Computed values

Q: What does r2SCAN meta-GGA give for a Zn_Al center (site 1 of 3) in ordered Ga0.4Al0.6P in Cm (16.7% Zn-doped)?
A: The mean distance between the dopant and its 4 nearest neighbours is 2.362 angstrom and the ΔV/V (per-atom volumes) is -0.323 %.

Task: estimate the DFT (PBEsol) result for a Pb_Li center in lithium phosphate (Li3PO4) in P-43n (1 of 12 replaced).
Answer: mean distance between the dopant and its 4 nearest neighbours 2.519 angstrom and ΔV/V (per-atom volumes) 9.752 %

Q: What does DFT (PBEsol) give for a Pb_Al center in lithium aluminum disulfide (LiAlS2) in P3m1 (1 of 9 replaced)?
A: The mean distance between the dopant and its 4 nearest neighbours is 2.881 angstrom and the ΔV/V (per-atom volumes) is 3.170 %.

Task: estimate the r2SCAN meta-GGA result for a Fe_Zn center (site 2 of 2) in ordered Mg0.4Cd0.2Zn0.4O in R3m (25% Fe-doped) (remark: doubtful: the k-mesh, or the interpolation on it, may be too coarse).
Answer: mean distance between the dopant and its 4 nearest neighbours 1.986 angstrom

Q: What does PBE+D3(BJ) give for a Cd_Ga center in β-gallium(II) sulfide in P63/mmc (25% Cd-doped) (remark: doubtful)?
A: The mean distance between the dopant and its 4 nearest neighbours is 2.492 angstrom and the ΔV/V (per-atom volumes) is 2.916 %.

Q: What does DFT (PBEsol) give for an In_Pt center in H4Li2Pt in I4/mmm (1 of 4 replaced)?
A: The mean distance between the dopant and its 4 nearest neighbours is 1.773 angstrom and the ΔV/V (per-atom volumes) is 7.485 %.

Q: What does DFT (PBE) give for Ga substituting for Si in Si3Sb4 in I-43d (16.7% Ga)?
A: The mean distance between the dopant and its 4 nearest neighbours is 2.725 angstrom and the ΔV/V (per-atom volumes) is 1.030 %.

Task: estimate the r2SCAN meta-GGA result for a Ga_Si center (site 1 of 2) in 4H-silicon carbide in P63mc (1 of 16 replaced) (remark: doubtful).
Answer: mean distance between the dopant and its 4 nearest neighbours 1.995 angstrom

Task: estimate the DFT-LDA result for Hf substituting for Zr in CaZrO3 in P3m1 (under +2% of biaxial strain in the (0001) plane (on the ordered crystal's own axes), 1 in 6) (remark: doubtful).
Answer: mean distance between the dopant and its 4 nearest neighbours 2.053 angstrom

Q: What does DFT (PBEsol) give for a Hg_Al center in Al2AsO8P in I-4 (1 of 4 replaced)?
A: The mean distance between the dopant and its 4 nearest neighbours is 2.145 angstrom and the ΔV/V (per-atom volumes) is 1.705 %.

Q: What does DFT (PBEsol) give for a Co_Si center (site 6 of 9) in CGeSi9Sn in Cm (5.56% Co-doped)?
A: The mean distance between the dopant and its 4 nearest neighbours is 2.182 angstrom and the ΔV/V (per-atom volumes) is -6.303 %.

Q: What does DFT (PBEsol) give for an Au_Cd center in ordered Zn0.5Cd0.5GeP2 in I-4 (1 of 4 replaced) (remark: doubtful)?
A: The mean distance between the dopant and its 4 nearest neighbours is 2.412 angstrom.

Q: What does DFT (PBE) give for a Ga_Si center in C3GeSi4 in P-43m (6.25% Ga-doped) (remark: doubtful)?
A: The mean distance between the dopant and its 4 nearest neighbours is 2.166 angstrom.

Task: estimate the r2SCAN meta-GGA result for Se substituting for Cl in fluorite-type SrCl2 in Fm-3m (25% Se).
Answer: mean distance between the dopant and its 4 nearest neighbours 3.152 angstrom and ΔV/V (per-atom volumes) 4.643 %

Task: estimate the DFT (PBEsol) result for a Si_C center in C3Sn5 in P-43m (8.33% Si-doped).
Answer: mean distance between the dopant and its 4 nearest neighbours 2.660 angstrom and ΔV/V (per-atom volumes) 2.789 %

Task: estimate the DFT (PBEsol) result for a Te_Sb center in AsIr2S2Sb in P21 (1 of 4 replaced) (remark: doubtful).
Answer: mean distance between the dopant and its 4 nearest neighbours 2.541 angstrom

Q: What does r2SCAN meta-GGA give for a C_N center (site 3 of 4) in ordered Sc0.25In0.75N in Pm (25% C-doped) (remark: doubtful: the cells may be in different spin or electronic states, so their differences needn't come from the stated change)?
A: The mean distance between the dopant and its 4 nearest neighbours is 2.208 angstrom.

Task: estimate the DFT (PBEsol) result for a Si_P center in N3PTi in C2/c (1 of 8 replaced).
Answer: mean distance between the dopant and its 4 nearest neighbours 1.743 angstrom

Q: What does PBE+D3(BJ) give for a Hg_In center (next to 1 In and 3 Se) in ordered InSe0.5S0.5 in P-6m2 (25% Hg-doped) (remark: doubtful)?
A: The mean distance between the dopant and its 4 nearest neighbours is 2.665 angstrom.

Task: estimate the DFT (PBE) result for an Ag_Si center in titanium orthosilicate (TiSiO4) in I-4 (1 of 4 replaced).
Answer: mean distance between the dopant and its 4 nearest neighbours 1.975 angstrom and ΔV/V (per-atom volumes) -5.776 %